Task: estimate the DFT-r2SCAN result for the (2 1 3) facet of tetragonal Nb5Ga2Sb (I4/mcm).
Answer: surface energy γ 2.11 J m⁻²

Task: estimate the r2SCAN+rVV10 result for the (1 3 1) facet of orthorhombic CaGa2Te4 (Cccm).
Answer: surface energy γ 0.40 J m⁻²

Task: estimate the DFT-r2SCAN result for the (201) surface of AuGe2Si21O48 (C2).
Answer: surface energy γ 1.42 J m⁻²

Q: What does DFT-r2SCAN give for the (1 1 2) facet of monoclinic Ca3MoO6 (P21/c)?
A: The surface energy γ is 1.03 J m⁻².

Q: What does DFT-r2SCAN give for the (1 1 0) facet of orthorhombic Ti2Ta3B6 (Amm2)?
A: The surface energy γ is 3.38 J m⁻².

Task: estimate the DFT-r2SCAN result for the (001) surface of ZrNiBC (P4/nmm) (no spin).
Answer: surface energy γ 2.11 J m⁻²

Q: What does DFT-r2SCAN give for the (103) surface of chalcopyrite ZnSnAs2 (I-42d)?
A: The surface energy γ is 0.76 J m⁻².

Q: What does DFT-r2SCAN give for the (1 0 0) facet of monoclinic Ca7MnV8O16 (C2) (remark: may be polar)?
A: The surface energy γ is 1.02 J m⁻².